{"formula": "Ho3N2Se", "sg": "P63/mmc", "xc": "isotropic Eliashberg theory in PBEsol", "superconducting critical temperature Tc from the isotropic Eliashberg equations [K]": 0.0}
{"formula": "Cr8O21", "sg": "P1", "xc": "r2SCAN", "magnetic moment [μB/atom]": 0.00}
{"formula": "InAgBa2O4", "sg": "P4/mmm", "xc": "perturbation theory (r²SCAN)", "electronic relative permittivity εel provided to AMSET": 4.5}
{"formula": "ScGa2", "sg": "Cmmm", "xc": "r2SCAN", "crystal density [g cm⁻³]": 5.78, "energy above the convex hull of competing phases [meV atom⁻¹]": 50, "E_coh [eV per atom]": 3.81, "density of states at the Fermi energy [per eV per atom]": 0.40}
{"formula": "LiPd6Te", "sg": "Fm-3m", "xc": "r2SCAN", "crystal density [g cm⁻³]": 10.35, "energy above the convex hull of competing phases [meV atom⁻¹]": 75, "E_coh [eV per atom]": 3.79, "density of states at the Fermi energy [per eV per atom]": 0.88}
{"formula": "AuLa2", "sg": "Pnma", "xc": "r²SCAN+D4", "magnetic moment [μB/atom]": 0.00}
{"formula": "Bi2Se3(0001) slab", "sg": "R-3m", "xc": "r²SCAN+rVV10", "surface energy per unit area [J m-2]": 0.15}
{"formula": "ZnSr3Li3", "sg": "Imm2", "xc": "r2SCAN", "rms Fermi velocity [10⁵ m/s]": 4.74, "Drude plasma frequency for E ∥ a [eV]": 3.11, "plasma energy along the b direction [eV]": 3.74, "plasma frequency along the c axis [eV]": 3.35}
{"formula": "Bi4O4Se3", "sg": "Amm2", "xc": "rev-vdW-DF2", "mean atomic volume [Å³ per atom]": 19.9}
{"formula": "DyTaO4", "sg": "P2/c", "xc": "r²SCAN0", "crystal density [g cm⁻³]": 9.36, "energy above the convex hull of competing phases [meV atom⁻¹]": -72}
{"formula": "Zr4Cu3", "sg": "I4/mmm", "case": "(105) surface", "xc": "r2SCAN", "work function φ [eV]": 4.04}
{"formula": "monoclinic AlGaO3", "sg": "C2/m", "xc": "r2SCAN", "crystal density [g cm⁻³]": 4.89, "energy above the convex hull of competing phases [meV atom⁻¹]": 2, "E_coh [eV per atom]": 5.69}
{"formula": "Ti2CdO5", "sg": "Cmcm", "xc": "HSE06, of the electrons alone, at long wavelengths", "birefringence": 0.013, "optical refractive index": 1.866}
{"formula": "zinc-blende MgO(331) slab", "xc": "r2SCAN", "remark": "may be polar", "surface energy per unit area [J m-2]": 2.05, "measured": "MgO (phase not stated): surface energy 1.2 J/m² (single crystal, effective cleavage initiation energy, approximate mean, precracked and tested at 77 K, double-cantilever beam cleavage)"}
{"formula": "La(IO3)3", "sg": "Cc", "xc": "r2SCAN", "shear modulus G [GPa]": 23, "elastic modulus [GPa]": 58}
{"formula": "EuGe2-type CaSi2", "sg": "P-3m1", "xc": "r2SCAN", "crystal density [g cm⁻³]": 2.49, "energy above the convex hull of competing phases [meV atom⁻¹]": 20, "E_coh [eV per atom]": 4.22, "density of states at the Fermi energy [per eV per atom]": 0.16, "measured": "CaSi2 (R-3m): density 2.5 g/cm³ (298 K)"}
{"formula": "Zn2Au", "sg": "I4/mmm", "xc": "r2SCAN", "mean atomic volume [Å³ per atom]": 15.3}
{"formula": "La3Mn4Sn4", "sg": "Immm", "xc": "r2SCAN", "bulk elastic modulus [GPa]": 66}
{"formula": "NbTaO2N2", "sg": "C2/m", "xc": "DD-r²SCANH with spin-orbit coupling", "calculated band gap [eV]": 3.24}
{"formula": "Cu2ZnSi", "sg": "Fm-3m", "xc": "r2SCAN", "formation energy from the elements [eV per atom]": 0.11}
{"formula": "half-Heusler SnPtTi", "sg": "F-43m", "case": "gap: own, wavelength: 193, period: 100, width: 30, height: 150", "xc": "Meep, on r²SCAN", "wire-grid PER at 193 nm [dB]": 16.8, "WGP transmittance at 193 nm [%]": 34}
{"formula": "ZnMg2S3", "sg": "Cmc2_1", "xc": "G0W0 with the Wannier-Mott model (from r²SCAN)", "remark": "with the binding by the Wannier-Mott model", "calculated optical band gap (G0W0-BSE) [eV]": 4.79, "lowest direct exciton energy (G0W0+BSE) [eV]": 4.79}
{"formula": "AlSiCN", "sg": "Pca2_1", "xc": "HSE06", "calculated band gap [eV]": 4.30}
{"formula": "MoTaN", "sg": "P4/nmm", "xc": "phonons alone in PBEsol, at 300 K", "300 K mean free path of conduction electrons [nm]": 16.2}